NiAl5 in I4/mcm, Si substitutional on Al (Si_Al) (10-fold site), 1 in every 40 substituted
functional: r²SCAN+SOC
substitution energy: 0.51 eV

Sc2ZnN in Cmcm
functional: MACE-MPA-0 (machine-learned potential)
bulk modulus: 99 GPa